When chromium on the gallium sublattice at the Ga core of an undissociated 60° perfect dislocation in gallium arsenide (space group F4̄3m, #216) (Burgers vector 1/2⟨110⟩, line along ⟨110⟩, glide plane (111), core structure: glide set, with a 5/7 ring and a single period, one defect per 16.0 Å of line) is calculated with DFT (r2SCAN) (remark: not checked against measurements), the +1/0 charge-state transition energy in the bulk crystal, away from the dislocation, referenced to the bulk valence band edge is 0.17 eV and the 0/-1 charge-state transition energy in the bulk crystal, away from the dislocation, referenced to the bulk valence band edge is 0.65 eV.